Computed values

low-density a-InGaZnO4 (ρ = 5.53 g/cm³), O atom (neighbours Ga at 1.85 Å (which has 4 O), Zn at 1.96 Å (4 O), In at 2.18 Å (5 O), Ga at 2.34 Å (4 O); 2.41 Å from the defect) at an O vacancy holding one H (charge +1; as H on metal; the missing O was bonded to 1 In, 1 Ga and 2 Zn; nearest metals Ga at 1.9 Å, Zn at 2.0 Å, In at 2.3 Å, Zn at 2.6 Å and Ga at 3.5 Å) | LAK on r²SCAN geometries (remark: such values missed their lab check; a learned potential made the glass) | ¹⁷O quadrupolar coupling constant C_Q: -3.21 MHz | ηQ: 0.36
HfO2/nitrided SiO2 on Si(001), Si atom (bonded to 3 Si at 2.31 to 2.44 Å; 0.0 Å from the defect's centre; 0.8 Å into the Si from the Si/SiO2 interface at the channel's lower face) at a Si dangling bond (backed by three Si) (charge +1; 0.8 Å into the Si from the Si/SiO2 interface at the channel's lower face) in a stack | hybrid DFT (HSE06) (remark: one small model of the interface) | IAO partial charge on Si in the ground state: 0.23 e
elementary step SiCl3OC(CH3)(CHC(CH3)(O))* → acac* + SiCl3* over the Co/Si-terminated CoSi(100) slab, acac: acetylacetonate | harmonic transition-state theory on rev-vdW-DF2 (remark: this method missed its lab check on barriers; a lower, chelated state may have been missed; only an estimate, as no saddle converged) | base-10 logarithm of the forward reaction rate constant in s⁻¹ at 200 °C: 6.7 | base-10 logarithm of the forward reaction rate constant in s⁻¹ at 300 °C: 7.9 | base-10 logarithm of the forward reaction rate constant in s⁻¹ at 400 °C: 8.7
monoclinic (P21/c) Hf0.5Zr0.5O2 with Se on 3.12% of the anion sites, relaxed lattice parameters and positions (zero stress), one Hf16Zr16O62Se2 SQS, no configurational averaging | r²SCAN+rVV10 | effective CN of Hf: 6.7 | average bond length lav of Hf: 2.137 angstrom | effective CN of Zr: 6.5 | average bond length lav of Zr: 2.152 angstrom | effective CN of O: 3.4 | average bond length lav of O: 2.142 angstrom